According to PBEsol+D3, a 2D form of paraguanajuatite (dibismuth triselenide) (number of layers: 1) has an EA of 5.1 eV.
At the HSE06@PBE level, the (010) surface of AlGaSe3 in Cc, monoclinic (6.8 Å thick) shows an EA of 3.9 eV.
At the DFT (r2SCAN) level, a neutral Zr vacancy (site 1 of 2) in HfZr2TiN4 in Pmm2 (32-atom cell) shows a mean outward relaxation of the nearest neighbours around the defect of 0.082 Å and a maximum host-atom displacement of 0.112 Å.
According to SCAN, the (11-20) surface of yttrium monoaluminate in R-3c, rhombohedral (10.6 Å thick) has an ionization potential (IP) of 6.8 eV.
According to DFT (PBE), a neutral Se-on-Pb antisite (site 2 of 6) in Pb6SSe3Te2 in Pm (24-atom cell, from the pure elements) (remark: doubtful: it includes the strain energy of another functional's geometry) has an E_form of 2.2 eV.
At the DFT (PBE) level, D011 nickel trialuminide shows a unit cell dimension a of 6.595 Å, a b-axis lattice constant of 7.410 Å, a cell length c of 4.821 Å, a calculated density of 3.937 g/cm³, an average distance from each atom to its closest neighbor of 2.448 Å and a shortest interatomic distance of 2.446 Å. Experimentally, NiAl3 (Pnma) has a = 6.61 Å (ε, oP16, on the paper's own axes) and a density of 3.95 g/cm³ (ε).
At the DFT (PBEsol) level, the (11-20) surface of SnSi2Ge3 in P3m1, trigonal (H-terminated 6.1 Å slab) shows an EA of 3.3 eV.
According to DFT (LDA), the (110) surface of IrNbTa2 in Fm-3m, cubic (6.8 Å thick) (remark: doubtful: it includes the strain energy of another functional's geometry) has a γ_surf of 3.1 J m⁻².
At the DFT (PBEsol) level, the (110) surface of Ru2VY in P4/mmm, tetragonal (8.7 Å thick) shows an average distance from each atom to its closest neighbor of 2.543 Å, a vertical distance between the film's topmost and bottommost nuclei of 7.500 Å and a shortest interatomic distance of 2.421 Å.
According to DFT (PBE), ordered NaTa0.5Nb0.5O3 in Amm2, orthorhombic has a unit cell dimension a of 5.729 Å, a b-axis lattice constant of 7.164 Å, a cell length c of 8.344 Å, a calculated density of 4.033 g/cm³, an average distance from each atom to its closest neighbor of 1.971 Å and an average distance from Na to its 4 nearest neighbors of 2.308 Å.
At the AM05 level, ReFeAs in P-62m shows a density of states within about 0.4 eV of the Fermi energy of 0.824 states/eV per atom, a spin polarisation in the vicinity of the Fermi level of 2.72 % and a maximum local spin moment of 0.301 μB.
At the Stillinger-Weber (force field) level, Zn2SeTe in Pmn21 shows an atomic volume of 26 Å³ per atom.
At the DFT (PBE) level, Mn_Cd in cadmium monosulfide in I-4m2, tetragonal (6.25% Mn doping, +2% biaxial strain in the (001) plane) shows a unit cell dimension a of 4.275 Å, a cell length c of 5.698 Å, a ⟨d_NN⟩ (dopant site, 4-fold coordination) of 2.438 Å and a relative change in volume per atom of -1.006 %.
According to r²SCAN+D3(BJ), a neutral S interstitial in ZrSnS3Se in P3m1 (24-atom cell) has a maximum host-atom displacement of 1.044 Å.
According to PET-OMat-S (machine-learned potential), NbZrHfN3 in I4mm, tetragonal has an atomic volume of 12 Å³ per atom.
According to DFT (PBEsol), the (11-20) surface of WP in P-6m2 (8.0 Å film) has an average distance from each atom to its closest neighbor of 2.416 Å, a vertical distance between the film's topmost and bottommost nuclei of 6.818 Å and a shortest interatomic distance of 2.377 Å.